Computed values

DD-PBE0 run on O interstitial in 1:3:2 (In:Ga:Zn) amorphous In-Ga-Zn oxide, site of a peroxide dumbbell at defect charge 0, one O lying 1.87 Å from Ga and 2.03 Å from Zn, its partner 2.13 Å from Zn and 2.20 Å from In (remark: a learned potential made the glass; not checked against measurements, and a related check on crystals missed; a single hole may be bound too weakly; one site in one model; includes a lasting rearrangement of the glass) finished: defect correlation energy U_eff = -0.82 eV
HSE06 (partly with r2SCAN force constants) + T-matrix and Boltzmann transport run on corundum (alumina), aluminum-site tungsten, charge state +3, free-carrier scattering neglected, defect concentration 1 × 10²⁰ cm⁻³, directionally averaged (remark: the same calculation in r2SCAN missed its lab check on dopants that give free carriers; the defect's scattering is probably a little low) finished: κ_ph at 300 K for a 20 nm phonon-boundary scattering length = 9.60 W/(m·K), κ_ph at 300 K for a 100 nm phonon-boundary scattering length = 13.8 W/(m·K), κ_ph at 300 K for a 1000 nm phonon-boundary scattering length = 18.7 W/(m·K)
HSE run on Σ17(530)[001] STGB in diamond-cubic C (remark: not checked against measurements) finished: GB energy = 3.971 J m-2
LAK ΔSCF on r2SCAN geometries run on TiN(001)/amorphous HfO2/TiN(001) with an excess of 5.2 O atoms nm⁻², Hf atom (bonded to 7 O at 2.04 to 2.35 Å; 2.8 Å from the defect's centre; 3.5 Å into the amorphous HfO2 from the electrode's outer plane) at H on O's site (2.6 Å into the amorphous HfO2 from the electrode's outer plane) in a stack (remark: atoms' shifts narrowly missed their lab check; one small model of the interface; the stack has a lower, rebuilt form; atoms move off their sites; a final state screened by an electron from the metal, up to 1 eV under the poorly screened one; the oxide's binding energies are probably too high) finished: ΔE_B(Hf 4f) relative to HfF4 vapor (solid referred to the Fermi level, vapor to the vacuum level) = -8.14 eV
PBE0-D3(BJ)/SMD//B3LYP-D4 with no outer waters run on aqueous conversion of [WO2(C2H4O2)2(OH)2] (distorted octahedral, singlet, ligand bound by 2 carboxyl O, protonated at carboxyl O ×2) to [WO2(C2H3O2)(C2H4O2)(OH)] (octahedral, singlet, ligand bound by 3 carboxyl O, protonated at carboxyl O), balanced by liquid water; ligand, in any protonation state: acetate (remark: not checked against measurements) finished: standard Gibbs free energy change at 25 °C = 7.8 kJ/mol
HSE06 on r2SCAN geometries (VASP) run on germanium (Fd-3m, cubic), Ge-site Se at the (111) ISF, defect charge 0, its bulk site taken as zero (remark: not checked against measurements; the reference site may not be converged) finished: site energy at 0.4 Å from the fault center (hexagonal stacking) = -0.306 eV, site energy at 2.9 Å from the fault center (hexagonal stacking) = -0.056 eV
HSE06 on r2SCAN geometries run on amorphous mixed oxide of indium, gallium and zinc in the atomic proportions 2:1:2, Zn atom (bonded to 4 O; 2.40 Å from the defect) at interstitial H (charge -1; as a hydroxyl; nearest metals Zn at 2.4 Å, In at 2.5 Å, Zn at 2.7 Å, Zn at 2.7 Å and In at 2.9 Å) (remark: such values missed their lab check; a learned potential made the glass; metals trap two of the electrons, and in HSE06 such forms are almost never as stable as charge +1; includes a lasting rearrangement of the glass; the sign means little, as η is near 1) finished: electric quadrupole interaction constant C_Q(⁶⁷Zn) = -16.8 MHz
transition-state theory on rev-vdW-DF2//r2SCAN+rVV10 run on clean (110) surface of molybdenum, H2O adsorbed on a full inhibitor layer of ethanol (bound by EtOH → C2H5O* + ½ H2; 5.9 per nm²), lateral cell area 1.54 nm², under 10 Pa of gas (remark: r2SCAN+rVV10 missed its lab check on layers' densities and losses; includes a rearrangement of the surface; the reference surface relaxed to a lower form) finished: log10(θ) at adsorption-desorption equilibrium for the intact molecule, 250 °C, reactions ignored = -7.9
r²SCAN run on amorphous mixed oxide of indium, gallium and zinc in the atomic proportions 3:2:1, 12 O atoms (those within 4 Å of the defect) at interstitial H (charge -1; as H on metal; nearest metals Ga at 1.6 Å, In at 2.5 Å, In at 2.7 Å, Ga at 3.2 Å and Ga at 3.3 Å) (remark: not checked against measurements; a learned potential made the glass; usually not the lowest form at this charge; includes a lasting rearrangement of the glass; without the cell's charged background, about 0.2 eV higher per unit of positive charge) finished: mean initial-state ΔE_B(O 1s) relative to the same atoms with no defect = 0.00 eV
GGA-PBEsol run on 4H-silicon carbide (P63mc, hexagonal), hydrogen interstitial, 4H structure, net charge +1 (remark: rough, as an atom is too loosely held to be harmonic; rough, as it relaxed to another structure than r2SCAN's; that move may be an artifact of one k-point; rough, as its distortion may be an artifact of one k-point) finished: minimum principal value of the onsite force-constant tensor Φ_ii of the hydrogen atom = 1.6 eV/Å², on-site force constant of H along the intermediate principal axis = 2.7 eV/Å², largest eigenvalue of the on-site force-constant matrix of H = 21.6 eV/Å²
HSE run on β-gallium oxide (C2/m, monoclinic), gallium-site titanium complexed with oxygen-site nitrogen, ground-state structure at each charge state q (remark: the pair may not be bound; not checked against measurements) finished: ΔV_rel (q = +1, E_F = E_V) = 3.4 Å3, relaxation volume (charge state +1, electron reservoir at the CBM) = 10.8 Å3
HSE06 on r2SCAN geometries run on amorphous mixed oxide of indium, gallium and zinc in the atomic proportions 5:1:6, O atom (bonded to 2 In and 2 Zn at 2.10 to 2.24 Å), pristine, quenched model 2 (remark: such values missed their lab check; a learned potential made the glass) finished: NQCC C_Q for ¹⁷O = 2.17 MHz